Calculated properties

[r2SCAN] MgAu5Te in P4/mmm, no. 123: ε″ (interband, 0.5 eV) = 127, ε″ (interband, 0.75 eV) = 65, ε″ (interband, 1 eV) = 24, ε″ (interband, 1.25 eV) = 13, ε″ (interband, 1.5 eV) = 14, ε″ (interband, 2 eV) = 13
[r2SCAN] Fe3RuIr4 in Pmma: modulus of the Ru atomic spin moment with SO coupling = 0.19 μ_B
[r2SCAN] AgReO4 in Pmn21: Re–O nearest-neighbor distance = 1.73 Å, Ag–O nearest-neighbor distance = 2.31 Å
[r2SCAN+rVV10 shifted to the HSE06 gap] C16H28Cl6MnN4 in P-1, no. 2: RI at 589 nm (34° from the c axis) = 1.62, refractive index n at 32° from [100] (λ = 589 nm) = 1.78, RI at 589 nm (59° from the c axis) = 1.80
[r2SCAN] MgTaCoRu in F-43m: PDOS(EF) of tantalum 5d orbitals per eV per atom of Ta = 0.18, PDOS(EF) of cobalt 3d orbitals per eV per atom of Co = 0.20, PDOS(EF) of ruthenium 4d orbitals per eV per atom of Ru = 0.13
[r2SCAN] Hf3NiPd3As4 in Pm, no. 6: product of resistivity and electron mean free path along the least favourable axis = 340 ×10⁻¹⁶ Ω m²
[r2SCAN] CoGa in C2/m, no. 12: density of electronic states at εF = 0.38 per eV per atom
[r2SCAN+rVV10] Ba2Ag4SnBi3 in P-4m2: wavelength at the reflectance minimum = 670 nm, reflectance at the dip = 38 %
[r2SCAN+U] RbCeCoO4 in P21/m, no. 11: Co–O nearest-neighbor distance = 1.77 Å, Ce–O nearest-neighbor distance = 2.14 Å, Rb–O nearest-neighbor distance = 2.75 Å
[r2SCAN] ZrTiTe in Pnma, no. 62: PDOS(EF) of zirconium 4d orbitals per eV per atom of Zr = 0.57, PDOS(EF) of titanium 3d orbitals per eV per atom of Ti = 0.55, PDOS(EF) of tellurium 5s orbitals per eV per atom of Te = 0.007, PDOS(EF) of tellurium 5p orbitals per eV per atom of Te = 0.041
[HSE06] C5H8N2 in P21/c, no. 14: computed minimum vertical gap between the valence and conduction bands = 5.77 eV, computed band gap with SOC = 5.68 eV
[r2SCAN+U+rVV10] CoTcO4Br in P-1, no. 2: ΔHf = -1.29 eV per atom